Computed values

PBEsol gives ordered Nb₀.₅Ta₀.₅C (space group P4/mmm, tetragonal) a ΔE_f of -0.7 eV per atom.
LDA predicts that AlInN2 (space group Pmma) (remark: doubtful: it includes the strain energy of another functional's geometry) has a ΔE_f of -0.4 eV per atom.
LDA predicts that Hf₂P₃I₃ (space group Pm, monoclinic) (remark: doubtful: it includes the strain energy of another functional's geometry) has a ΔE_f of -0.6 eV per atom.
PET-OMat-S (machine-learned potential) predicts that Ni₅Pd₄Fe₂Mn (space group Pmm2, orthorhombic) has a ΔE_f of -0.1 eV per atom.
SevenNet-0 (machine-learned potential) predicts that Zn₂RuSc (space group Fm3̄m, cubic) has a ΔE_f of -0.3 eV per atom.
r2SCAN gives ordered Cs₀.₅Rb₀.₅Au (space group P4/mmm, tetragonal) (remark: doubtful: it includes the strain energy of another functional's geometry) a ΔE_f of -0.3 eV per atom.
PBE gives Er3Ni20C6 (space group Fm-3m) a ΔE_f of 0.0 eV per atom.
LDA predicts that ordered HgS₀.₅Te₀.₅ (space group R3̄m, rhombohedral) has a ΔE_f of -0.2 eV per atom.
PBE gives GeTiO4 (space group Cmmm) a ΔE_f of -2.3 eV per atom.
PBEsol gives ordered Al₁.₅Ga₀.₅O₃ (space group R3̄, rhombohedral) (ordered R3̄ structure with 50% unlike-atom pairs) a ΔE_f of -2.8 eV per atom.
r²SCAN+D3(BJ) predicts that mercuric silicofluoride (space group P4/mmm, tetragonal) has a ΔE_f of -2.2 eV per atom.
SevenNet-0 (machine-learned potential) predicts that Zn₂PBr (space group P6̄m2, hexagonal) has a ΔE_f of -0.2 eV per atom.
PET-MAD-S 1.6 (machine-learned potential) predicts that AuCd (space group P-6m2) (remark: doubtful: it relaxed to a cell whose proportions differ from the given one's by over 8%) has a ΔE_f of -0.1 eV per atom. Measurements on AuCd (phase not stated) find a formation enthalpy of -9.28 kcal/mol (298.15 K).
r2SCAN predicts that FeCrB₈ (space group C2/m, monoclinic) (remark: doubtful: it includes the strain energy of another functional's geometry) has a ΔE_f of -0.2 eV per atom.
PBEsol predicts that LiAuCuIn (space group F-43m) has a ΔE_f of -0.3 eV per atom.
TPSS gives InNiCo₂ (space group I4/mmm, tetragonal) (remark: doubtful: it includes the strain energy of another functional's geometry) a ΔE_f of 0.1 eV per atom.
revPBE predicts that Ni₂Pd (space group P3̄m1, trigonal) has a ΔE_f of 0.1 eV per atom.
PBEsol predicts that As₃Se₂S (space group P3̄m1, trigonal) has a ΔE_f of 0.1 eV per atom.
PBE predicts that CrNi4Tl (space group P3m1) has a ΔE_f of 0.2 eV per atom.
PBE+U gives CrCo₃Ag₃O₈ (space group R3̄m, rhombohedral) a ΔE_f of -1.1 eV per atom.
SevenNet-0 (machine-learned potential) predicts that ordered Mg₀.₅Zn₀.₅SnO₂ (space group P4mm, tetragonal) (remark: doubtful: it includes the strain energy of another functional's geometry) has a ΔE_f of -1.5 eV per atom.
r²SCAN+rVV10 gives GeSSe (space group P3m1, trigonal) (remark: doubtful: it includes the strain energy of another functional's geometry) a ΔE_f of -0.2 eV per atom.
PBEsol predicts that SnNb₂O₆ (space group P3̄m1, trigonal) has a ΔE_f of -2.3 eV per atom.
PBE gives Cu₂LiAgTe₂ (space group P3̄m1, trigonal) a ΔE_f of -0.2 eV per atom.
PBE predicts that Fe₄BaB (space group Pnma, orthorhombic) has a ΔE_f of 0.2 eV per atom.
PBEsol gives Au3Cu3Sn2 (space group Amm2) a ΔE_f of 0.0 eV per atom.
optB88-vdW predicts that Ge2SbInTe5 (space group P3m1) (remark: doubtful: it includes the strain energy of another functional's geometry) has a ΔE_f of -0.2 eV per atom.
revPBE gives A15 AuZr₃ (remark: doubtful: it includes the strain energy of another functional's geometry) a ΔE_f of -0.3 eV per atom.
PBE gives NiNa₂As₂ (space group Cmcm, orthorhombic) a ΔE_f of -0.4 eV per atom.
revPBE gives V₂Ti₃CN₄ (space group R3̄m, rhombohedral) (remark: doubtful: it includes the strain energy of another functional's geometry) a ΔE_f of -1.2 eV per atom.
SevenNet-l3i5+D3(BJ) (machine-learned potential) predicts that Ga₃In₄As₇ (space group R3m, rhombohedral) has a ΔE_f of -0.2 eV per atom.
LDA predicts that Ru₂TaBa₃O₉ (space group P4/mmm, tetragonal) (remark: not the ground state; doubtful: it includes the strain energy of another functional's geometry) has a ΔE_f of -2.7 eV per atom.